DFT results

According to HSE06 hybrid DFT, Se-site As (next to 4 In) in CaMnIn4Se8 (#160) (site fraction 1/16) has a N(E) within ~0.4 eV of EF of 0.184 states/eV per atom, a spin polarisation near the Fermi level of 75.01 %, a total magnetic moment per cell of 9 Bohr magnetons and a maximum site-projected spin moment of 4.513 Bohr magnetons.
At the DFT (PBEsol) level, a Co3PtNi3(0001) slab (#176) (6.1 Å thick film) shows a specific surface energy of 2.25 J m⁻².
According to vdW-DF-cx, Ir substituting for Sb in Cu3SbSe4 (I-42m) (1 in 4) (remark: doubtful: it includes the strain energy of another functional's geometry) has a substitution energy E_sub of 0.98 eV.
At the optB88-vdW level, Al-site Nb in MoSi2-type Cr2Al (site fraction 1/9) shows a substitution energy E_sub of 0.52 eV.
According to HISS, a Pb2SeO4F2(1 1 0) slab (#15) (8.7 Å thick film) has a calculated bandgap of 5.77 eV.
At the r2SCAN meta-GGA level, Si-site Sb in ordered Si0.25Ge0.75C (#8) (Sb doping level: 25%) shows a lattice constant a of 11.95 angstrom, a unit-cell parameter b of 3.229 angstrom, a c-axis lattice parameter of 5.579 angstrom, an average distance from the dopant site to its 4 nearest neighbors of 2.107 angstrom and a relative change in mean atomic volume of 3.362 %.
According to rev-vdW-DF2, Y8CSe3S4 (#166) has a N(E) within ~0.4 eV of EF of 0.345 states/eV per atom.
At the HSE06 hybrid DFT level, CaMg2Zn9 (#12) shows a N(E) within ~0.4 eV of EF of 0.245 states/eV per atom.
At the r2SCAN meta-GGA level, neutral antisite Ca on the In sublattice in Ca4Zn3In (#139) (32-site supercell) shows a mean outward relaxation of the nearest neighbours around the defect of 0.154 angstrom and a largest displacement of a host atom of 0.221 angstrom.
At the r2SCAN meta-GGA level, a KGeTe3(0 0 1) slab (#2) (19.6 Å thick film) shows a specific surface energy of 0.28 J m⁻².
According to r2SCAN meta-GGA, P substituting for Te (next to 4 Zn) in HgZn2S2Te (P3m1) (1 in 8) has a lattice constant a of 4.042 angstrom, a c-axis lattice parameter of 20.34 angstrom, an average distance from the dopant site to its 4 nearest neighbors of 2.295 angstrom and a relative change in mean atomic volume of -1.935 %.
At the rev-vdW-DF2 level, the neutral Pd self-interstitial in LaPd8Cu4 (#12) (26-site supercell) shows a N(E) within ~0.4 eV of EF of 0.682 states/eV per atom.
According to HSE06 hybrid DFT, Pb4MgS3Se2 (#107) has a calculated bandgap of 1.37 eV.
According to HSE06 hybrid DFT, ordered CaSn0.5Si0.5O3 (#12) has a calculated bandgap of 4.81 eV.
At the HSE06 hybrid DFT level, Ga2Se2S3 (#8) (remark: doubtful: the cell and its end members may not have kept one structure) shows an E_mix (ref. Ga2Se5 and Ga2S5, both I4/m) of -60.85 meV/atom.
At the r2SCAN meta-GGA level, neutral antisite Ag on the Hf sublattice in AgInHfS4 (#74) (56 atoms per supercell, pure elements as reference) shows a formation enthalpy of 6.71 eV.
At the r2SCAN meta-GGA level, Cr3W4CN6 (#156) shows a single-crystal elastic constant C33 of 830.0 GPa, a single-crystal elastic constant C44 of 142.1 GPa and a ν (Hill average) of 0.270.
According to DFT (PBEsol), Mo2Pd10CuAg3 (#38) (remark: doubtful: it relaxed to a cell whose proportions differ from the given one's by over 8%) has a cell volume per atom of 14.8 A^3/atom.
At the HSE06 hybrid DFT level, a RhAg2Zn5(1 0 0) slab (#139) (7.8 Å thick film) (remark: doubtful) shows a N(E) within ~0.2 eV of EF of 0.202 states/eV per atom.
At the DFT (PBEsol) level, a Sr2GaSbP(0 1 0) slab (#11) (4.4 Å thick film) shows a specific surface energy of 0.68 J m⁻².
According to AM05, Sn6Te5 (#12) has a N(E) within ~0.4 eV of EF of 0.410 states/eV per atom.
At the MACE-MPA-0 (machine-learned potential) level, Pd6AuZn2 (#69) shows a lowest zone-centre optic mode frequency (negative when imaginary) of 70.74 cm^-1.
At the r2SCAN meta-GGA level, Ga-site Sn (5-fold site) in gallium sesquioxide (#160) (site fraction 1/14) shows a lattice constant a of 3.195 angstrom, a c-axis lattice parameter of 18.01 angstrom, an average distance from the dopant site to its 5 nearest neighbors of 2.008 angstrom and a relative change in mean atomic volume of 3.407 %.
At the r2SCAN meta-GGA level, P substituting for Sb in Au7AgIn2Sb2 (C2/m) (1 in 4) shows a substitution energy E_sub of 0.95 eV.